Q: What does r2SCAN+rVV10 give for the reaction Si-H + HBr → Si-Br + H2 of one molecule with one Si-H bond in hydrogenated silicon-rich silicon nitride (SRN, a-SiN:H, H atomic fraction 13%) represented by Si<sub>52</sub>N<sub>56</sub>H<sub>16</sub> (at one 1.48 Å bond picked as typical, with the attacked Si bonded to 1 H, 2 N and 1 Si, and the leaving H to 1 Si, in the product) (remark: the glass is a bond-switching model)?
A: The distance from the attacked Si to the molecule's Br is 2.22 Å.